Crystal	Case	Method	Remark	Result
near-interfacial V_O defect containing 2 added H atoms, a-SiO2 on a-InGaZnO4	at a depth of 5.6 Å in amorphous SiO2 from interface 1	HISS	one site in one model; includes a wider rearrangement of the stack; an unsure charge correction; the passivant doesn't stay bonded at the defect; not checked against measurements	DFT reaction energy of passivation against H2 molecules, EF at mid-gap in amorphous InGaZnO4 (negative values exothermic) -2.39 eV
N on Si's site with added H near the interface of pseudomorphic Si0.75Ge0.25 on Si(001)	at a depth of 0.3 Å in the Si0.75Ge0.25 from interface 1	HSE06	one site in one model; the passivant doesn't stay bonded at the defect; not checked against measurements	passivation energy ΔE_pass w.r.t. molecular H2 at EF − E_VBM = Eg/2 in Si0.75Ge0.25 (< 0 if exothermic) -0.34 eV
O vacancy decorated with 2 H atoms in the interfacial region of orthorhombic HfO2(100) on amorphous SiO2	d = 0.7 Å from interface 1, in the o-HfO2 region	HSE06	one site in one model; a lower state of another sort isn't counted; not checked against measurements	ΔEr of passivation by H2 gas (ΔEr < 0 exothermic), EF = midgap of orthorhombic HfO2 -0.74 eV